Calculated properties

gaseous AlMe2(OMe) (name: methoxodimethylaluminium) was studied in binary-encounter-Bethe (BEB) theory on Hartree-Fock orbitals with an ωB97M-V threshold (remark: this method missed its lab check), where its peak total electron-impact ionization cross section equals 13.1 Å².

Within binary-encounter-Bethe (BEB) theory on G0W0 levels//ωB97X-D3(BJ), gaseous Zr(NMe2)2 (name: bis(dimethylamido)zirconium) (remark: not checked against measurements; a ground state's spin is unsure; spin-contaminated) is found to have a peak total electron-impact ionization cross section of 24.6 Å² and an electron energy at the peak of the ionization cross section of 66 eV.

Within binary-encounter-Bethe (BEB) theory on G0W0 levels//ωB97X-D3(BJ), gaseous SiF(OEt) (name: ethoxofluorosilicon) (remark: this method missed its lab check) is found to have a peak total electron-impact ionization cross section of 11.3 Å².

Within binary-encounter-Bethe (BEB) theory on Hartree-Fock orbitals with an ωB97M-V threshold, gaseous BH(NMe2) (name: (dimethylamido)hydridoboron) (remark: this method missed its lab check) is found to have a peak total electron-impact ionization cross section of 9.90 Å².

Within binary-encounter-Bethe (BEB) theory on Hartree-Fock orbitals with an ωB97M-V threshold, gaseous SiPhCl3 (name: trichloro(phenyl)silane) (remark: this method missed its lab check) is found to have a peak total electron-impact ionization cross section of 23.1 Å².

Within binary-encounter-Bethe (BEB) theory on Hartree-Fock orbitals with an ωB97M-V threshold, gaseous Si(vinyl)3 (name: trivinylsilicon) (remark: this method missed its lab check) is found to have a peak total electron-impact ionization cross section of 17.8 Å².

Within binary-encounter-Bethe (BEB) theory on Hartree-Fock orbitals with an ωB97M-V threshold, gaseous NiF(iPr-amd) (name: (N,N'-diisopropylacetamidinato)fluoronickel) (remark: not checked against measurements) is found to have a peak total electron-impact ionization cross section of 26.2 Å² and an electron energy at the peak of the ionization cross section of 86 eV.

Within binary-encounter-Bethe (BEB) theory on G0W0 levels//ωB97X-D3(BJ), gaseous tBuCl (name: tert-butyl chloride) (remark: this method missed its lab check) is found to have a peak total electron-impact ionization cross section of 15.0 Å².

Within binary-encounter-Bethe (BEB) theory on G0W0 levels//ωB97X-D3(BJ), gaseous TaF5(AsH3) (name: (arsine)pentafluorotantalum) (remark: not checked against measurements) is found to have a peak total electron-impact ionization cross section of 14.0 Å² and an electron energy at the peak of the ionization cross section of 100 eV.

Within binary-encounter-Bethe (BEB) theory on G0W0 levels//ωB97X-D3(BJ), gaseous W(O)H (name: hydridooxotungsten) (remark: not checked against measurements) is found to have a peak total electron-impact ionization cross section of 7.75 Å² and an electron energy at the peak of the ionization cross section of 72 eV.

gaseous Hdmamp (name: 1-dimethylamino-2-methyl-2-propanol) was studied in binary-encounter-Bethe (BEB) theory on G0W0 levels//ωB97X-D3(BJ) (remark: this method missed its lab check), where its peak total electron-impact ionization cross section equals 21.7 Å².

Within binary-encounter-Bethe (BEB) theory on Hartree-Fock orbitals with an ωB97M-V threshold, gaseous Ge(dmamp) (name: (1-dimethylamino-2-methyl-2-propoxo)germanium) (remark: this method missed its lab check) is found to have a peak total electron-impact ionization cross section of 22.7 Å².

Within binary-encounter-Bethe (BEB) theory on Hartree-Fock orbitals with an ωB97M-V threshold, gaseous SnCl2(OEt) (name: dichloro(ethoxo)tin) (remark: this method missed its lab check) is found to have a peak total electron-impact ionization cross section of 15.9 Å².

Within binary-encounter-Bethe (BEB) theory on Hartree-Fock orbitals with an ωB97M-V threshold, gaseous SiH3(CH2SiMe3) (name: (trimethylsilylmethyl)silane) (remark: this method missed its lab check) is found to have a peak total electron-impact ionization cross section of 18.7 Å².

gaseous SiH3(SH) (name: (sulfanyl)silane) was studied in binary-encounter-Bethe (BEB) theory on Hartree-Fock orbitals with an ωB97M-V threshold (remark: this method missed its lab check), where its peak total electron-impact ionization cross section equals 8.30 Å².

Within binary-encounter-Bethe (BEB) theory on G0W0 levels//ωB97X-D3(BJ), gaseous GeH3(NMe2) (name: (dimethylamino)germane) (remark: this method missed its lab check) is found to have a peak total electron-impact ionization cross section of 13.3 Å².

Within binary-encounter-Bethe (BEB) theory on Hartree-Fock orbitals with an ωB97M-V threshold, gaseous CF2Br (name: bromodifluoromethyl radical) (remark: this method missed its lab check) is found to have a peak total electron-impact ionization cross section of 6.89 Å².

gaseous Al(iBu)3 (name: triisobutylaluminium (TIBA)) was studied in binary-encounter-Bethe (BEB) theory on G0W0 levels//ωB97X-D3(BJ) (remark: this method missed its lab check), where its peak total electron-impact ionization cross section equals 39.6 Å².

gaseous ClF4 (name: chlorine tetrafluoride) was studied in binary-encounter-Bethe (BEB) theory on Hartree-Fock orbitals with an ωB97M-V threshold (remark: this method missed its lab check), where its peak total electron-impact ionization cross section equals 6.41 Å².

Within binary-encounter-Bethe (BEB) theory on Hartree-Fock orbitals with an ωB97M-V threshold, gaseous B(allyl)Cl2 (name: (allyl)dichloroborane) (remark: this method missed its lab check) is found to have a peak total electron-impact ionization cross section of 14.6 Å².

Within binary-encounter-Bethe (BEB) theory on G0W0 levels//ωB97X-D3(BJ), gaseous Ta(SiMe3)Cl4 (name: tetrachloro(trimethylsilyl)tantalum) (remark: not checked against measurements) is found to have a peak total electron-impact ionization cross section of 31.7 Å² and an electron energy at the peak of the ionization cross section of 68 eV.

Within binary-encounter-Bethe (BEB) theory on Hartree-Fock orbitals with an ωB97M-V threshold, gaseous InCl(NEtMe) (name: chloro(ethylmethylamido)indium) (remark: this method missed its lab check) is found to have a peak total electron-impact ionization cross section of 17.4 Å².

Within binary-encounter-Bethe (BEB) theory on G0W0 levels//ωB97X-D3(BJ), gaseous TaO(OH) (name: hydroxooxotantalum) (remark: not checked against measurements; spin-contaminated) is found to have a peak total electron-impact ionization cross section of 8.99 Å² and an electron energy at the peak of the ionization cross section of 74 eV.

gaseous GaH2(NH2) (name: amidodihydridogallium) was studied in binary-encounter-Bethe (BEB) theory on G0W0 levels//ωB97X-D3(BJ) (remark: this method missed its lab check), where its peak total electron-impact ionization cross section equals 6.76 Å².